Simulation summary

Calculations on an N atom (in C5H15N2Si; bonded to 2 C and Si) of the adsorbed product of the step O-H* + SiMe2(NMe2)2 → O-SiMe(NMe2)2* + CH4 on OH-terminated amorphous SiO2 (4.1 OH nm⁻²) (θ = 0.69 nm⁻²) with PBEsol ΔSCF on r2SCAN+rVV10 geometries (remark: not checked against measurements; one small patch, and a learned potential made the glass; the surface is metastable, as it has a lower form; the product may have lower forms) yield a core-level N 1s binding-energy shift (relative to N bonded to 2 C and Si in gaseous SiMe2(NMe2)2) of 0.22 eV.
With HSE06 ΔSCF on r2SCAN geometries, we obtain for carbon incorporated on the nitrogen sublattice in beta-silicon nitride (charge +1, on the N site with 3 Si at 1.73 Å, atom: N with 1 C at 1.73 Å and 3 Si at 1.89 Å, 1.7 Å from the defect) (remark: such values missed their lab check) a core-level N 1s binding-energy shift (relative to the same site in the perfect crystal) of 2.69 eV and a core-level N 1s binding-energy shift (relative to the mean over N's sites in the perfect crystal) of 2.39 eV.